Calculations on LaYO$_{3}$ (11$\bar{2}$0) (P3m1) (3.8 Å slab) with PBE0@PBE yield a theoretical electronic band gap of 5.02 eV.
With LDA, we obtain for Li$_{2}$AgAlN$_{2}$ (100) (Pmn2$_{1}$) (9.7 Å slab) (remark: doubtful: the cells may differ in a second way, such as a distortion that only some of them made, so their differences needn't come from the stated change) a theoretical lowest direct bandgap of 1.026 eV.